First-principles data

| compound | symmetry | theory | remark | result | observed |
|---|---|---|---|---|---|
| FeO | C2/c | HSE06 | - | calculated least direct gap 2.40 eV; density 5.85 g/cm³; energy above competing phases -2 meV/atom | FeO (Fm-3m): density = 5.6 g/cm³ (293 K) |
| V₂Si₄O₁₁ | P1̄ | r2SCAN+U | - | bulk modulus 93 GPa | - |
| C₄S₂F₁₂ (100) | P2₁/c | r2SCAN+D4 | - | ionization potential 8.25 eV | - |
| rhombohedral BiAlO3 | R3c | r²SCAN | - | net magnetic moment 0.00 μB per atom | - |
| Cd₂Si₂Sb₃P (001) | C2 | r²SCAN | may be polar | surface energy 0.64 J/m² | - |
| K2NiF4-type Sr₂RuO₄ | - | r2SCAN+DMFT at 600 K, paramagnetic | - | largest instantaneous local moment along one axis by DMFT 1.74 μB; paramagnet's largest lasting local moment along one axis by DMFT 0.89 μB; paramagnet's gap by DMFT 0.0 eV | - |
| FeCo₂ | P4/mmm | r²SCAN | - | largest atomic moment 3.02 μB; magnetisation 2.29 T; size of the spin polarisation at Fermi level 63 %; lead of parallel spins over the best other order 278 meV per magnetic atom | - |
| Na₂TaH₆ | P6̄2m | r²SCAN | - | shear modulus 30 GPa; Young's modulus 76 GPa | - |